At the r²SCAN+rVV10 + harmonic transition-state theory on rescaled r²SCAN geometries and vibrations level, diffusion of interstitial oxygen in nickel disilicide (NiSi2) (space group Fm-3m, #225) (in 1 bar H2O + 1 bar H2, dilute limit assumed, compound phases excluded) (remark: not checked against measurements) shows a log10 P (permeability in atoms/m/s, T = 100 °C) of -8.3, a log10 P (permeability in atoms/m/s, T = 400 °C) of 4.7 and a log10 P (permeability in atoms/m/s, T = 800 °C) of 10.8. At the DD-PBE0 + transition-state theory with r²SCAN prefactors level, interstitial hydrogen in amorphous indium gallium zinc oxide (In:Ga:Zn = 1:1:2) (realization no. 8 of the 162-atom cell) (remark: a learned potential made the glass; the activation energy is too high, to judge by measurements) shows a defect diffusivity at 100 °C in charge state +1, as log10(D in cm²/s) of -15.7, a defect diffusivity at 200 °C in charge state +1, as log10(D in cm²/s) of -12.7, a defect diffusivity at 300 °C in charge state +1, as log10(D in cm²/s) of -10.8 and a defect diffusivity at 400 °C in charge state +1, as log10(D in cm²/s) of -9.5. At the ωB97M-V/SMD//B3LYP-D4 level, the aqueous oxidation of the Si-Si bond of SiH(OH)-Si on an edge of a ten-atom cage cut from silicon and capped with H, as on a (100) face (a cluster model of silicon) by ClO⁻ (3 further explicit waters, etchant at 1 mol/L, multistep oxidation) (remark: this method missed its lab check; only the oxidant's O transfer was searched, and its Cl transfer may be much faster) shows a contribution of the gas-phase electronic energy to Δ‡G at T = 25 °C of -113.8 kJ/mol, a continuum solvation term of the activation Gibbs energy ΔG‡ at 25 °C of 76.1 kJ/mol, a ΔZPE‡ at 25 °C of 12.1 kJ/mol, a ΔH‡_thermal (25 °C, excl. ZPE) of -3.2 kJ/mol and an entropy term (-TΔS) of the free energy barrier at 25 °C of 66.0 kJ/mol. At the DD-r²SCAN level, the carbon–silicon complex (C_N–Si_N) in β-silicon nitride (ground-state configuration in each charge state) (remark: not checked against measurements) shows a defect relaxation volume for q = 0 of 18.3 Å³, a rate of change of formation energy with (001) in-plane biaxial tensile strain at charge 0 of -775 meV/% and a dE_f/dε (uniaxial stress ∥ [100], tensile ε > 0, q = 0) of -223 meV/%.